Computed values

With HSE06, we obtain for carbon in place of silicon close to where SiO$_2$ meets the polar surfaces of the 4H polytype of SiC (depth 2.3 Å in a-SiO$_2$ from interface 2 with the C face (000-1) of 4H-SiC, site with 4 O neighbours) (remark: one site in one model; one charge is only metastable; includes a wider rearrangement of the stack; this method missed its lab check) a thermodynamic transition level ε(+1/0) relative to the 4H-SiC valence band maximum of -0.11 eV, an E$_C$ − ε(+1/0) of 4H-SiC of 3.25 eV, a +1/0 CTL referenced to the VBM of amorphous SiO$_2$ of 2.15 eV and an E$_C$ − E$_t$ (+1/0, a-SiO$_2$) of 5.32 eV. Calculations on a •C≡Si3 center with F added close to the interface of Al$_2$O$_3$ with (0001)-oriented 4H-SiC (interface 2 (Al$_2$O$_3$ on the carbon face, (000-1), of 4H-SiC), 1.0 Å into the 4H-SiC) with TASK (remark: one site in one model; a metastable level in HSE06; a lower structure may be missing; the passivant doesn't stay bonded at the defect; the defect moves or rebonds away from this site; involves a charge that breaks a bond of the interface's own; the carrier is trapped on other atoms nearby; its depth differs with its charge; the same calculation in HSE06 missed its lab check) yield a thermodynamic transition level ε(-1/-2) relative to the 4H-SiC valence band maximum of 0.52 eV.